formula	space group	method	remark	E_form [eV atom⁻¹]
La6N2Se3S	C2	PET-OMat-S (machine-learned potential)	-	-1.76
Zn6SSe2Te3	P3m1	DFT-r2SCAN	-	-0.68
trigonal tantalum molybdenum aluminum carbide (Ta3Mo3Al2C4)	#156	DFT-r2SCAN	-	-0.29
MgCdSe2	P1	SCAN+rVV10	-	-0.99
triclinic MgSb4O8	#2	PBEsol+D3(BJ)	doubtful: it includes the strain energy of another functional's geometry	-1.53
tetragonal yttrium scandium indium nitride (Y3Sc2InN6)	#123	DFT (LDA)	doubtful: it includes the strain energy of another functional's geometry	-1.81
tetragonal intermetallic Hf5NbPd2	#139	DFT-PBEsol	-	-0.35
Pd2AuSbSn	P3m1	optB88-vdW	-	-0.27
monoclinic hafnium zirconium tin sulfide (HfZrSn2S8)	#8	optB88-vdW	doubtful: it includes the strain energy of another functional's geometry	-1.12
hexagonal intermetallic Mn3Pb	#194	DFT-PBEsol	-	0.42
rhombohedral intermetallic SrCu2Sn	#166	DFT-PBEsol	-	-0.26
trigonal aluminum tin oxide (AlSnO3)	#162	DFT-r2SCAN	-	-2.37
tetragonal intermetallic MoZrCrRu	#99	rev-vdW-DF2	doubtful: it includes the strain energy of another functional's geometry	-0.07
monoclinic lithium calcium iodide (Li2CaI4)	#12	DFT-r2SCAN	-	-1.71
monoclinic intermetallic Ca2Ga3Al	#8	DFT-r2SCAN	-	-0.53
tetragonal scandium tantalum titanium phosphide (ScTaTi2P2)	#107	r2SCAN-L	-	-0.99
La2SiO5	I41/amd	DFT-r2SCAN	-	-3.31
orthorhombic VLi3S2Se2	#35	r2SCAN+D3(BJ)-ATM	-	-1.19
orthorhombic intermetallic TiInSn	#63	DFT-HSE06	-	-0.16
rhombohedral yttrium lithium oxide (YLiO2)	#166	MACE-MPA-0 (machine-learned potential)	-	-2.97
trigonal InSbTeO6	#149	DFT-r2SCAN	-	-1.18
orthorhombic intermetallic Nb5Pd	#65	AM05	-	-0.10
Cd3Cu3S2Se4	P-3m1	DFT-PBEsol	-	-0.28
tetragonal intermetallic Cr4Zn	#87	MACE-MPA-0 (machine-learned potential)	-	0.16